Simulation summary

formula & case & functional & remark & energy of the heaped or upright form less the flat-lying form [eV] \\
\hline
5-atom Bi cluster on CH$_3$-terminated Si(111), with one CH$_3$ per top-layer Si atom & no reaction with the surface & PBEsol & the same calculation in r2SCAN+rVV10 missed its lab check & -1.04 \\